Computed values

[r2SCAN] Cd₂GeP₄ [Pnma], 300 K: median free path of the heat carriers = 98 nm, median group velocity v_g of the heat carriers = 2.2 km s⁻¹, median lifetime of heat-carrying phonons = 46 ps
[r2SCAN] GaLuO₃ [P6₃cm]: electron polaron coupling constant α = 1.43, polaron binding energy for electrons = 105 meV, polaron mass for electrons = 0.48 m_0, average LO phonon energy = 72 meV